Computed values

Within r²SCAN+rVV10, rhombohedral Mg2Al2Se5 (space group No. 166) is found to have an energy to create one selenium vacancy on a crystal facet of 4.38 eV.
ScGaHfSe4 (space group P21/m) (element: Se) was studied in r²SCAN+rVV10, where its energy to create one selenium vacancy on a crystal facet equals 4.07 eV.